With rev-vdW-DF2, we obtain for SiH3SiH2 adsorbed on CsCl-type RuSi(110), Ru/Si termination, Cl precoverage 7.2 nm⁻² (simulation cell of 0.97 nm² in the surface plane) (remark: this method missed its lab check on clean surfaces; the surface itself rearranges; an adsorbate has partly split; a bond is so stretched that an adsorbate may be little more than its pieces; an adsorbed state may be short-lived; the clean surface was searched harder than the layer) a change in adsorption energy from the clean surface (positive if weaker) of 1.15 eV. Calculations on a silicon-on-yttrium substitution in cubic O3Y2 (Ia-3) (on Y bonded to 6 O at 2.28 Å on average, magnetization 1 μB per cell at charge 0 and 0 μB per cell at charge -1, not the lowest-energy form at charge -1) with DFT-r2SCAN (remark: one charge is never the lowest (negative U); a lower electronic state was found; one charge would lose its carrier to a band; such energies were too low in their lab check) yield a vertical photoionization energy (electron release from charge -1) of 0.63 eV. With binary-encounter-Bethe (BEB) theory on G0W0 levels//ωB97X-D3(BJ), we obtain for gaseous Mo(PF3)2 (name: bis(trifluorophosphine)molybdenum) (remark: not checked against measurements; a ground state's spin is unsure) an electron-impact ionization rate coefficient (Maxwellian electrons, kT = 2 eV) of 1.1e-15 m³/s, an electron-impact ionization rate coefficient (Maxwellian electrons, kT = 3 eV) of 6e-15 m³/s, an electron-impact ionization rate coefficient (Maxwellian electrons, kT = 5 eV) of 2.9e-14 m³/s and an electron-impact ionization rate coefficient (Maxwellian electrons, kT = 10 eV) of 1.3e-13 m³/s. With r2SCAN+rVV10, we obtain for one NO molecule in amorphous SiO2 containing one OH for every six silicon atoms (simulated as Si36O75H6) (saddle point at a single cell's diffusion bottleneck, whose center is 1.18 Å from the closest atom of the guest-free glass, closest contact d(O–H) = 2.03 Å) (remark: the glass is a bond-switching model; the search can miss sites where the gas takes an electron or reacts; what the saddle joins is unconfirmed; the top is approximate, as no saddle converged) a Bader charge of the molecule of -0.04 e, a share of the free molecule's spin that stays on it of 0.97, a bond length in the molecule of 1.171 Å, a largest displacement of an atom of the glass of 2.95 Å and a strain energy of the glass of 0.64 eV. With rev-vdW-DF2, we obtain for the reaction IrF* → Ir* + F* on Al/Ir-terminated IrAl(110) precovered with 15.6 Al per nm² (simulation cell of 1.02 nm² in the surface plane) (remark: this method puts whole depositions too far uphill; the surface itself rearranges) a reaction energy (each species adsorbed separately) of -0.76 eV. With HSE06 ΔSCF on r2SCAN geometries, we obtain for a pair made of an oxygen-on-nitrogen substitution and a hafnium-on-aluminum substitution in 2H-AlN (charge -2, atom: Al with 1 O at 1.88 Å and 3 N at 1.95 to 1.97 Å, 1.9 Å from the defect) (remark: such values missed their lab check, which had only other elements) a core-level Al 2p binding-energy shift (relative to the perfect crystal) of -1.41 eV. Calculations on a pair made of a scandium-on-magnesium substitution and a gallium-on-magnesium substitution in B1 MgO (charge -1, spin 1/2, about C2v symmetry, nucleus: Sc with 6 O at 2.15 to 2.32 Å, part of the defect and with the most spin) with PBEsol on HSE06 geometries (remark: transition-metal guests' couplings missed their lab check; not a gapped ground state in this method; the orbital term is left out, and may be large) yield an isotropic ⁴⁵Sc hyperfine coupling a of -51.6 MHz and an axial ⁴⁵Sc hyperfine coupling b (A∥ = a + 2b) of -24.9 MHz. With LAK on r2SCAN geometries, we obtain for a Ga atom (bonded to 4 O; 3.36 Å from the defect) at an O vacancy with one H 2.5 Å away (charge -1; as H on metal; the missing O was bonded to 1 In and 2 Zn; the metals nearest to the vacant site are Zn at 1.2 Å, In at 1.9 Å, Zn at 2.8 Å, Ga at 3.1 Å and Ga at 3.4 Å) in amorphous InGaZnO4 with a low mass density of 5.24 g cm⁻³ (remark: such values missed their lab check; a learned potential made the glass; metals trap two of the electrons, and in HSE06 such forms are almost never as stable as charge +1) a quadrupole coupling C_Q of ⁷¹Ga of 7.5 MHz. With r2SCAN+rVV10, we obtain for a neutral Se atom on P's site in H-passivated InP(001) with a 2×2 reconstruction (one H atom per surface dimer, 1.39 nm² supercell) (remark: the dopant has lost some of that site's bonds) a mean length of the Se atom's bonds to the host (in the top atomic layer (a threefold site next to one anion)) of 2.61 Å. Calculations on zinc at an interstitial site in Ta (Im-3m) with DFT-r2SCAN (remark: not checked against measurements) yield a solution energy (against bulk Zn) of 3.71 eV. Calculations on the band of the C-N stretch of N bonded to C and Mo (mixed with the symmetric Mo-N stretch of N bonded to C and Mo; the highest in wavenumber of 3 such; one mode per cell) at the reacting site after the step Si-H* + Mo(NtBu)2(NMe2)2 → Si-Mo(NtBu)2(NMe2)* + HNMe2 on H-terminated Si(100)-(2×1) (one H per dimer atom) (lateral cell size 1.2 nm²) with rev-vdW-DF2 (remark: the product may have lower forms) yield a mean length of the stretching bonds of 1.451 Å. With rev-vdW-DF2, we obtain for the reaction Mo(N(CH3)2)4(g) + 16 H2O(g) → Mo(s) + 8 CO2(g) + 28 H2(g) + 2 N2(g) (remark: this method missed its lab check, putting depositions too far uphill) an electronic reaction energy of 10.03 eV, a reaction free energy with each gas at 1 bar (200 °C) of -6.60 eV, a reaction free energy with each gas at 1 bar (300 °C) of -8.98 eV and a reaction free energy with each gas at 1 bar (400 °C) of -11.43 eV. Calculations on a freestanding anatase (I41/amd) TiO2 (101) slab with 4 cation layers (2×1 cell, 1 × (3 O replaced by 2 N) on each face per 39 Å² cell) with r2SCAN+rVV10 (remark: not checked against measurements) yield a mean bond length of N bound to 3 cations (at the surface) of 1.91 Å, a mean Bader charge of N bound to 3 cations (at the surface) of -1.38 e, a mean bond length of O bound to 2 cations (at the surface) of 1.83 Å, a mean Bader charge of O bound to 2 cations (at the surface) of -1.06 e, a mean bond length of O bound to 3 cations (at the surface) of 1.99 Å and a mean Bader charge of O bound to 3 cations (at the surface) of -1.22 e. With DFT-r2SCAN, we obtain for an O atom (bonded to 4 In; 2.92 Å from the defect) at an O vacancy holding two H (charge +2; as one H on metal and a hydroxyl; the missing O was bonded to 2 In and 2 Zn; nearest metals Zn at 2.2 Å, In at 2.2 Å, Zn at 2.3 Å, In at 2.6 Å and In at 2.9 Å) in a-In-Zn-O (cation ratio In:Zn = 2:1) (remark: such values missed their lab check; a learned potential made the glass; includes a lasting rearrangement of the glass) a quadrupole coupling C_Q of ¹⁷O of 2.05 MHz and a field-gradient asymmetry η of 0.72. With DFT-PBEsol, we obtain for the band of the symmetric N-H stretch of hydrogen-bonded NH2 bonded to Si (one mode per cell) at the reacting site after the step Ru(dmbd)(CO)3 → Ru(dmbd)(CO)2* + CO (dmbd = 2,3-dimethylbutadiene) on β-Si3N4(0001) with 6.0 NH2/nm² and 6.0 NH/nm² (lateral cell size 1.5 nm²) (remark: not checked against measurements; the product may have lower forms) an infrared intensity (per cell, field normal to the surface) of 4.1 km/mol. With DFT-r2SCAN, we obtain for cubic BN (F-43m) with Ge on 1.56% of the B sites (1.3×10²¹ cm⁻³) (periodic array of neutral dopants, at the undoped r2SCAN lattice) (remark: not checked against measurements) a change from spin-orbit coupling in the Fermi level's depth in the band (undoped host with as many electrons in rigid bands) of 0.000 eV. Calculations on SiH3/Rh(211) with 1.7 acac nm⁻² preadsorbed (1.78 nm² cell, acac: acetylacetonate) with rev-vdW-DF2 (remark: this method missed its lab check on clean surfaces; an adsorbed state may be short-lived; a bond is so stretched that an adsorbate may be little more than its pieces; the clean surface was searched harder than the layer; the clean surface's cell may differ in width) yield a change in adsorption energy from the clean surface (positive if weaker) of 0.10 eV. Calculations on gaseous Pt(CO)3 (name: tricarbonylplatinum) with binary-encounter-Bethe (BEB) theory on G0W0 levels//ωB97X-D3(BJ) (remark: not checked against measurements) yield an electron-impact ionization rate coefficient (Maxwellian electrons, kT = 2 eV) of 4.8e-16 m³/s, an electron-impact ionization rate coefficient (Maxwellian electrons, kT = 3 eV) of 3.4e-15 m³/s, an electron-impact ionization rate coefficient (Maxwellian electrons, kT = 5 eV) of 2e-14 m³/s and an electron-impact ionization rate coefficient (Maxwellian electrons, kT = 10 eV) of 1e-13 m³/s. With RPBE//rev-vdW-DF2, we obtain for the reaction IrCl(CO)3* → IrCl(CO)2* + CO* on Si-terminated IrSi(011) (axes b < a < c) precovered with 19.1 Ir per nm² (simulation cell of 1.57 nm² in the surface plane) an energy of the transition state relative to the gas-phase reactant of -1.92 eV. Calculations on the gas-phase dissociative ionization e⁻ + BMe3(NMe3) → BMe2(NMe3)⁺ + CH3 + 2 e⁻ with CCSD(T)//ωB97X-D3(BJ) (remark: not checked against measurements) yield a thermochemical threshold energy at 0 K of 8.27 eV. Calculations on interstitial H near the orthorhombic HfO2(100)/amorphous SiO2 interface (on the a-SiO2 side, 2.8 Å from interface 2, bonds: 1 O at charge +1, 1 Hf and 1 Si at charge -1) with HISS (remark: one site in one model; its depth differs with its charge; the same calculation in HSE06 missed its lab check) yield an effective correlation energy U (charge 0) of -3.92 eV. With r2SCAN on HSE06 geometries, we obtain for iridium at an interstitial site in wurtzite GaN (charge 0, spin 1/2, about Cs symmetry, nucleus: Ga with 2 N at 1.85 to 1.88 Å and 1 Ir at 2.21 Å, 2.21 Å from the atom with the most spin) (remark: the isotropic part lacks core polarization; in a test radical the isotropic part was over 25% off the all-electron value) an isotropic ⁶⁹Ga hyperfine coupling a of -18.1 MHz and an axial ⁶⁹Ga hyperfine coupling b (A∥ = a + 2b) of 1.00 MHz. With PBEsol ΔSCF on r2SCAN+rVV10 geometries, we obtain for a C atom (in C14H18Ru; bonded to 2 C and Ru, and to Ru of the surface) of reacted Ru(EtCp)2 (rearranged) on bare Ru(0001) slab (surface concentration Γ = 0.99 nm⁻²) (remark: its lab check passed, but had no case like this; other products may be lower) a core-level C 1s binding energy (from the Fermi level, calibrated to one measured line) of 284.02 eV. With r2SCAN on HSE06 geometries, we obtain for a pair made of a scandium-on-zirconium substitution and a chlorine-on-oxygen substitution in monoclinic O2Zr (P2_1/c) (charge -1, spin 1/2, on the O site with 3 Zr at a mean 2.09 Å, about C1 symmetry, nucleus: Sc with 6 O at 2.03 to 2.61 Å and 1 Cl at 2.40 Å, part of the defect, 4.63 Å from the atom with the most spin) (remark: transition-metal guests' couplings missed their lab check) an isotropic ⁴⁵Sc hyperfine coupling a of 0.63 MHz and an axial ⁴⁵Sc hyperfine coupling b (A∥ = a + 2b) of 0.18 MHz.